DFT results

With r²SCAN with semicore states, we obtain for an O atom (bonded to 1 In, 1 Ga and 2 Zn at 1.91 to 2.19 Å) in amorphous InGaZnO₄ generated with a cooling rate of 270 K/ps (no defects, quench #2) (remark: such values missed their lab check; a learned potential made the glass) an electric quadrupole coupling constant C_Q of the O-17 nucleus of -2.38 MHz.